Computed values

compound; symmetry; case; functional; remark; result
(101̄0) face of beta-Si₃N₄, initially unpassivated, after 0.8 N per square nanometer are each substituted with 3 Cl; -; reaction N(surface) + 3 HCl(g) → 3 Cl(surface) + NH3(g), 1.32 nm² cell; rev-vdW-DF2//r2SCAN+rVV10; "not checked against measurements; a rebuilt layer, which a real surface needn't reach"; mean reaction energy between zero coverage and this coverage -7.18 eV
crystalline MgCl₂; R-3m; etch reaction MgCl2(s) + 2 PMe3(g) → MgCl2(PMe3)2(g); ωB97M-V//r2SCAN+rVV10; only r2SCAN+rVV10 has a lab check's verdict; overall reaction energy per atom removed 0.69 eV
gas-phase dissociative ionization e⁻ + GeCl2(thf) → GeCl(thf) + Cl⁺ + 2 e⁻; -; thf: tetrahydrofuran; r2SCAN-D4//ωB97X-D3(BJ); not checked against measurements; minimum energy thermochemically required for the reaction at 0 K 17.19 eV
gaseous HfF3(NH2)⁻; -; doublet, anion of: amidotrifluorohafnium; ωB97X-D3(BJ); -; "minimum center–ligand bond length r(Hf–F) 1.979 Å; center-to-ligand d_max(Hf–F) 1.989 Å; d(Hf–N) 2.088 Å; narrowest F–Hf–F angle 93 deg; maximum bond angle θ(F-Hf-F) 173 deg; smallest F–Hf–N bond angle 89 deg"
amorphous-phase Ga₂O₃; -; "O atom (bonded to 3 Ga; 3.26 Å from the defect) at interstitial H (charge +1; as a hydroxyl; nearest metals Ga at 2.4 Å, Ga at 2.5 Å, Ga at 2.6 Å, Ga at 2.7 Å and Ga at 3.2 Å)"; HSE06 on r2SCAN geometries; "such values missed their lab check; a learned potential made the glass"; ¹⁷O quadrupolar coupling constant C_Q 7.36 MHz
polar orthorhombic (Pca21) HfO2 with Si on 6.25% of the cation sites; -; (001) film at 0% biaxial strain, one quasi-random Hf30Si2O64 cell, lowest unconstrained path found for polarization reversal in 32 formula units; DFT-LDA; "not checked against measurements; the path passes a structure below both polar states"; ferroelectric switching barrier 20.6 meV per formula unit
ZrO₂, tetragonal, S.G. P42/nmc, 6.25% of cation sites occupied by Si; -; clamped to the polar phase's (111) plane at -3% biaxial strain, in its own lowest orientation, one quasi-random Zr30Si2O64 cell; r2SCAN meta-GGA; "not checked against measurements; the tetragonal cell is distorted, and is tetragonal only on average"; calculated bandgap energy (counting any defect levels) 4.58 eV
a 3-layer stack of α-In2Se3 (fourfold side down) in AbBcA CbBaC AbBcA stacking; -; sites lettered from the bottom, anions in capitals; rev-vdW-DF2; "not checked against measurements; rough, as the gap is nearly or fully closed; a negative gap means that bands overlap"; calculated bandgap energy -0.08 eV
vitreous TiO₂; -; reaction Ti-O + H2 → Ti-H + H-O of one molecule with one Ti-O bond, at one 1.83 Å bond picked for a low transition state, with the attacked Ti bonded to 6 O, and the leaving O to 2 Ti at an angle of 146° to the bond; PBE0-D3(BJ) on r2SCAN+rVV10 geometries; "a learned potential made the glass; reducing the cations instead may be far more favourable; the attacked bond doesn't fully break"; calculated band gap Eg of the simulation cell (Γ point, product) 4.39 eV
fourth intermediate in the aqueous cleavage of the Si-N bond of Si(NH2)2(OH)-N(SiH3)2 (a cluster model of silicon nitride) by HF with H3O⁺; -; "3 further explicit waters, etchant at 1 mol/L, its parts already together, associative path; at this point: adduct"; ωB97M-V/SMD//B3LYP-D4; -; "Si-N WBO (bond to leaving group) 0.61; IAO charge on the central Si atom 1.79 e; charge of the departing N atom in the intrinsic atomic orbital basis -1.32 e; WBI(Si–F, new bond) 0.48"
one Zn atom on free-standing pristine graphene; -; at the transition state for passing through; r2SCAN+rVV10; -; "d⊥ from the sheet mid-plane 1.42 Å; Zn Bader charge 0.94 e; m_Hirshfeld(Zn) 0.00 Bohr magnetons; total magnetisation 0 Bohr magnetons; shortest Zn–C interatomic distance 1.93 Å; energy cost of deforming the sheet 12.59 eV"
tetragonal (P42/nmc) ZrO2 with C on 6.25% of the cation sites; -; stress-free, one quasi-random Zr30C2O64 cell; r2SCAN+rVV10; the tetragonal cell is distorted, and is tetragonal only on average; "mean net Bader charge of C 2.35 e; mean net Bader charge of Zr 2.69 e; mean net Bader charge of O -1.34 e"
gaseous TiH2Cl; -; name: chlorodihydridotitanium; PBE0-D3(BJ)//ωB97X-D3(BJ); not checked against measurements; "ionization energy without geometry relaxation 8.99 eV; adiabatic ionization energy (rearranged cation) 7.38 eV; vertical first electron affinity 1.26 eV; adiabatic electron affinity 1.56 eV; vertical electron detachment energy of the anion 1.84 eV"
amorphous indium gallium zinc oxide with an atomic ratio of In:Ga:Zn = 4:1:1; -; "O atom (bonded to 3 In and 1 Ga; to 2 In, 1 Ga and 1 Zn without the defect; 3.82 Å from the defect) at an O vacancy (charge 0; the missing O was bonded to 2 In and 1 Ga; nearest metals In at 1.6 Å, In at 1.8 Å, Ga at 2.8 Å, In at 3.2 Å and In at 3.9 Å)"; r2SCAN meta-GGA; "not checked against measurements; a learned potential made the glass; includes a lasting rearrangement of the glass; with the core hole its sign may differ"; "initial-state O 1s core-level binding energy shift relative to the O average in the defect-free film 0.23 eV; defect-induced initial-state shift in the O 1s binding energy of the same atom 0.24 eV"
iodine transfer from adsorbed SiF₂I to the Si-terminated (101̄1) surface of hexagonal MoSi₂ to form adsorbed SiF₂; -; -; r2SCAN+rVV10//rev-vdW-DF2; "not checked against measurements; the surface itself rearranges"; ΔE_rxn (species adsorbed separately) -0.72 eV
Br-terminated Si(111) with one Br per top-layer Si atom; -; etch step (*Si)3SiBr + Br(g) → (*Si)2SiBr2 + *Si• (Br• breaking the Si-Si back bond), 1.15 nm² cell; r2SCAN+rVV10; "not checked against measurements; a ligand bridges two atoms, which the equation doesn't show; its electronic state is in doubt; other bonds change too; the product isn't quite the equation's; without the halogen atom's spin-orbit coupling"; reaction energy relative to the separated reactants 2.02 eV
bare Ru(0001); -; "N atom (bonded to 2 C and Mo, and to Ru of the surface; one of 3 alike) of intact adsorbed Mo(NMe2)4, coverage 0.99 per nm²"; RPBE ΔSCF on r2SCAN+rVV10 geometries; not checked against measurements; core-level N 1s binding-energy shift (relative to N bonded to 2 C and Mo in gaseous Mo(NMe2)4, after adding the adsorbate-free surface's work function) 0.83 eV
gas-phase dissociation SiI(OMe)⁺ → SiI + OCH3⁺ (rearranged); -; -; ωB97M-V//ωB97X-D3(BJ); not checked against measurements; energy of dissociation at 0 K 3.15 eV
Al₂Sc; Fd3̄m, No. 227; scandium-on-aluminum-site plus aluminum monovacancy pair; DFT (PBEsol); the same calculation in r2SCAN missed its lab check on diffusion in compounds; effective defect formation energy in the stoichiometric compound at 300 °C 2.46 eV
wurtzite GaN with La on 8.33% of the cation sites; -; (0001) film at +1% biaxial strain, one quasi-random Ga44La4N48 cell; r2SCAN+rVV10; the same calculation in HSE06 missed its lab check; calculated bandgap energy (counting any defect levels) 1.84 eV
gas-phase reaction Pt(acac)2 → Pt(acac) + acac; -; acac: acetylacetonato; ωB97M-V//PBE0-D3(BJ); not checked against measurements; "bond dissociation energy at 298 K (as an enthalpy) 451.5 kJ/mol; ΔG_rxn at 298 K and 1 bar 379 kJ/mol; ΔG_rxn at 500 K and 1 bar 328 kJ/mol; ΔG_rxn at 700 K and 1 bar 278 kJ/mol"
CH₃OH(ads) → CH₃(ads) + OH(ads) on Mo(111); -; -; harmonic transition-state theory on RPBE//rev-vdW-DF2; -; "log10(kf/s⁻¹) at 200 °C -0.2; log10(kf/s⁻¹) at 300 °C 2.0; log10(kf/s⁻¹) at 400 °C 3.5; lg(k_rev/s⁻¹) at 300 °C, site-normalised, unit coverages -9.8; log10 of the probability of reaction per surface impingement from the gas at 300 °C -11.0"
CH2N adsorbed on Co(0001); -; -; rev-vdW-DF2; this method missed its lab check; formation energy relative to CH₄(g), NH₃(g) and H₂(g) 0.96 eV
van der Waals stack of two oppositely oriented SnS₂ monolayers in the AbC AcB arrangement; -; under a vertical pressure of 1 GPa, sites lettered from the bottom, anions in capitals; DFT-LDA; not checked against measurements; "Ev vs. top-surface vacuum level -6.760 eV; CBM energy referenced to the top-surface vacuum level -5.493 eV"
fragmentation of a free InH molecule into atomic indium and the H⁻ anion upon electron capture; -; -; ωB97M-V//ωB97X-D3(BJ); not checked against measurements; minimum energy thermochemically required for the reaction at 0 K 1.72 eV
one Pd adatom on free-standing monolayer 1H-MoS₂ with three vacant S columns around one ring; -; -; HSE06+rVV10 on r2SCAN+rVV10 geometries; the same calculation in r2SCAN+rVV10 missed its lab check; "−ΔE_ads at the most stable site, relative to the free atom 4.03 eV; saddle-point energy for passing through, measured from the free-atom limit -3.05 eV; energy at the global minimum site vs. adatom on the pristine sheet -1.87 eV; energy change from an adatom on the pristine sheet to the transition state for crossing the sheet -0.89 eV"
aqueous conversion of [Ti(C4H5O4)(OH)3(H2O)] (distorted octahedral, singlet, ligand bound by 2 carboxyl O, protonated at carboxyl O) to [Ti(C4H5O4)(OH)3(H2O)2] (octahedral, singlet, ligand bound by 1 carboxyl O, protonated at carboxyl O); -; "balanced by liquid water; ligand, in any protonation state: succinate"; PBE0-D3(BJ)/SMD//B3LYP-D4 with no outer waters; not checked against measurements; standard-state Gibbs free energy change (25 °C) 0.6 kJ/mol
bare RuAl(110); -; intact adsorbed HfI4, coverage 1.00 per nm²; r2SCAN on r2SCAN+rVV10 geometries; partly dissociated, with a bond stretched by over 18%; work function with the adsorbate present 4.22 eV
InGaZnO₄ in a low-density amorphous state at 5.24 g/cm³; -; Zn atom (bonded to 4 O at 1.88 to 2.17 Å), defect-free, quenched sample 7; r2SCAN with semicore states; "such values missed their lab check; a learned potential made the glass"; zinc-67 quadrupolar coupling C_Q -24.5 MHz
clean (001)-oriented monoclinic HfO₂ surface; -; "F atom (in F5W; bonded to W, and to Hf of the surface; F-W 2.12 Å, F-surface Hf 2.10 Å) of reacted WF6 (split into F5OW (with O from the slab, on Hf) and F (on Hf)), coverage 0.95 per nm²"; PBEsol ΔSCF on r2SCAN+rVV10 geometries; "its lab check passed, but had no case like this; the surface is metastable, as it has a lower form; other products may be lower"; F 1s binding energy (referenced to the vacuum level of the adsorbate-free surface, calibrated to one measured line) 691.54 eV
gaseous WSCl2; -; name: dichlorosulfidotungsten; binary-encounter-Bethe (BEB) theory on Hartree-Fock orbitals with an ωB97M-V threshold; "not checked against measurements; Hartree-Fock's electronic state may differ from DFT's; a ground state's spin is unsure"; "electron-impact total ionization cross section (TICS) at 10 eV 0.110 Å²; electron-impact total ionization cross section (TICS) at 12 eV 0.396 Å²; electron-impact total ionization cross section (TICS) at 15 eV 1.96 Å²; electron-impact total ionization cross section (TICS) at 20 eV 5.53 Å²; electron-impact total ionization cross section (TICS) at 30 eV 9.91 Å²; electron-impact total ionization cross section (TICS) at 50 eV 13.2 Å²"
2H-AlN; -; point defect Si_Al, charge -1, atom: Al with 4 N at 1.90 to 2.00 Å and 1 Si at 2.45 Å, 2.5 Å from the defect; PBEsol ΔSCF on r2SCAN geometries; such values missed their lab check, which had only other elements; Al 2p core-level shift (CLS) referenced to the ideal bulk crystal -0.84 eV